{"formula": "Na₂AgCl₃", "sg": "No. 139", "case": "(100) surface, 7.8 Å thick film", "xc": "DFT (PBEsol)", "ionization energy [eV]": 5.09}
{"formula": "CdO", "sg": "P63/mmc", "case": "(10-10) surface, 10.0 Å film", "xc": "DFT (PBEsol)", "ionization energy [eV]": 5.23}
{"formula": "Al₂B₃P₄As", "sg": "No. 160", "case": "(112̄0) surface, 5.2 Å thick film", "xc": "HISS", "remark": "doubtful: the cells may differ in a second way, such as a distortion that only some of them made, so their differences needn't come from the stated change", "ionization energy [eV]": 5.62}
{"formula": "Hg₃ZnS₄", "sg": "No. 8", "case": "(010) surface, 8.1 Å thick film", "xc": "r2SCAN meta-GGA", "ionization energy [eV]": 5.94}